NaAg3Sb4Se7S [R3m]; r2SCAN+D3(BJ) (remark: doubtful: it includes the strain energy of another functional's geometry); ΔE_f -0.34 eV/atom
trigonal GaIn2P2Sb [P3m1, trigonal]; DFT-r2SCAN (remark: doubtful: it includes the strain energy of another functional's geometry); ΔE_f -0.26 eV/atom
monoclinic ZrHfSiGeO8 [Pm, monoclinic]; r2SCAN+D3(BJ); ΔE_f -2.97 eV/atom
CaSn3Te4 [Pm-3m]; DFT-PBEsol; ΔE_f -0.62 eV/atom
hexagonal Ag3As [P63/mmc, hexagonal]; DFT-r2SCAN (remark: doubtful: it includes the strain energy of another functional's geometry); ΔE_f 0.09 eV/atom
orthorhombic Bi2Ca [Cmcm, orthorhombic]; PET-MAD-S 1.6 (machine-learned potential); ΔE_f -0.63 eV/atom
rock-salt HfN; PW91 (remark: doubtful: it includes the strain energy of another functional's geometry); ΔE_f -1.77 eV/atom [experiment: formation enthalpy = -88.2 kcal/mol (B1, 298 K)]
VCr3B3C [Amm2]; PET-OMat-S (machine-learned potential); ΔE_f -0.44 eV/atom
orthorhombic Al2Ni2CoTi [Amm2, orthorhombic]; PET-OMat-S (machine-learned potential); ΔE_f -0.46 eV/atom
monoclinic SO6I2 [C2/c, monoclinic]; MACE-MPA-0+D3(BJ) (machine-learned potential); ΔE_f -1.03 eV/atom
monoclinic In2AlGa3Sb6 [Cm, monoclinic]; DFT-PBEsol; ΔE_f 0.01 eV/atom
orthorhombic BAlIn2Sb2As2 [Amm2, orthorhombic]; DFT-r2SCAN; ΔE_f -0.02 eV/atom
monoclinic W2TaHf2C5 [C2/m, monoclinic]; PET-OMat-S (machine-learned potential); ΔE_f -0.49 eV/atom
orthorhombic SnSiO4 [Cmmm, orthorhombic]; MACE-MPA-0 (machine-learned potential); ΔE_f -2.18 eV/atom
trigonal HgCd2S2Se [P3m1, trigonal]; WC (remark: doubtful: it includes the strain energy of another functional's geometry); ΔE_f -0.45 eV/atom
rhombohedral BiSbTe3 [R3m, rhombohedral]; optB86b-vdW (remark: doubtful: it includes the strain energy of another functional's geometry); ΔE_f -0.17 eV/atom
orthorhombic NbTiO4 [Cmmm, orthorhombic]; DFT-PBEsol (remark: doubtful: it includes the strain energy of another functional's geometry); ΔE_f -2.93 eV/atom
monoclinic ZrGe3O8 [P2/m, monoclinic]; DFT-PBEsol; ΔE_f -2.16 eV/atom
hexagonal Co6TiSi2Ge4 [P-6m2, hexagonal]; PET-OMat-S (machine-learned potential); ΔE_f -0.38 eV/atom
monoclinic SiGe2P4 [P21/m, monoclinic]; DFT-PBE; ΔE_f 0.18 eV/atom
monoclinic SnVSe4 [C2/m, monoclinic]; DFT (LDA) (remark: doubtful: it includes the strain energy of another functional's geometry); ΔE_f -0.43 eV/atom
trigonal Nb8C7N [P-3m1, trigonal]; SevenNet-0 (machine-learned potential); ΔE_f -0.51 eV/atom
monoclinic GeSiN2O [Cc, monoclinic]; DFT-PBEsol; ΔE_f -1.22 eV/atom
HfZr3Si4Se4 [I4mm]; DFT-PBEsol; ΔE_f -1.15 eV/atom